{"compound": "Sn2SiGe7C10", "space_group": "C2", "method": "HSE06", "calculated Eg (direct) [eV]": 2.210}
{"compound": "cinnabar-type mercuric telluride", "observed": "HgTe (F-43m): band gap 0.0 eV (300 K)", "method": "GW (G₀W₀@PBE)", "calculated Eg (direct) [eV]": 1.253}